Computed values

RPBE gives V_Ag-mediated Mg_Ag diffusion in elemental silver (Ag) (space group Fm-3m) (path: the lowest for long-range travel) (remark: the same calculation in PBEsol missed its lab check) a migration volume (positive if pressure raises the barrier) of 3.9 Å³, a slope of the migration barrier with tensile biaxial strain in the (111) plane (minimum over orientations) of -24 meV/%, a slope of the migration barrier with tensile biaxial strain in the (111) plane (maximum over orientations) of -17 meV/%, a slope of the migration barrier with tensile strain under uniaxial stress along [100] (minimum over orientations) of -45 meV/% and a slope of the migration barrier with tensile strain under uniaxial stress along [100] (maximum over orientations) of 19 meV/%.

transition-state theory on rev-vdW-DF2//r2SCAN+rVV10 predicts that the reaction O-H* + SiCl4 → O-SiCl3* + HCl (first ligand exchange) on non-crystalline InGaZnO4 bearing 6.9 surface OH groups per nm² (1.16 nm² cell) (remark: r2SCAN+rVV10 missed its lab check on barriers; a higher saddle may lie on the way; one patch of a glass that a learned potential made) has a log10 of the rate of crossing the barrier in s⁻¹ (from the gas at 1 Torr, per free site, 100 °C) of 3.9, a log10 of the rate of crossing the barrier in s⁻¹ (from the gas at 1 Torr, per free site, 200 °C) of 3.3, a log10 of the rate of crossing the barrier in s⁻¹ (from the gas at 1 Torr, per free site, 300 °C) of 2.9, a log10 of the rate of crossing the barrier in s⁻¹ (from the gas at 1 Torr, per free site, 400 °C) of 2.7, a log10 of the rate constant of crossing the barrier in s⁻¹ (from the adsorbed state, 100 °C) of 5.8 and a log10 of the rate constant of crossing the barrier in s⁻¹ (from the adsorbed state, 200 °C) of 7.6.

r²SCAN predicts that an In atom (bonded to 5 O and 1 H; to 6 O without the defect; 2.04 Å from the defect) at an O vacancy holding two H (charge 0; as two H on metals; the missing O was bonded to 2 In and 1 Zn; nearest metals Zn at 2.0 Å, In at 2.2 Å, In at 2.5 Å, Zn at 2.7 Å and In at 3.5 Å) in amorphous indium zinc oxide with an atomic In:Zn ratio of 5:1 (remark: not checked against measurements; a learned potential made the glass; includes a lasting rearrangement of the glass; with the core hole its sign may differ) has an initial-state In 1s binding-energy shift (relative to its element's mean in the defect-free film) of 0.05 eV and an initial-state In 1s binding-energy shift (relative to the same atom without the defect) of 0.16 eV.

optB88-vdW//rev-vdW-DF2 gives the reaction Ru(acac)2(CO)2* + O* → Ru(acac)(CO)2* + CH3C(O)2CHC(CH3)O* on Ru(10-15) precovered with 5.9 O per nm² (1.69 nm² cell, acac: acetylacetonate) (remark: the same calculation in rev-vdW-DF2 missed its lab check on clean surfaces' barriers; the layer rearranges into a higher form than its reference, and a lower one may exist; the barrier may be too high, as the path starts above the reactants' lowest state; the saddle has no imaginary mode on a rigid slab; the search may have missed a lower arrangement of the layer; DFT didn't follow the whole path) an activation barrier from the separately adsorbed reactants of 2.23 eV.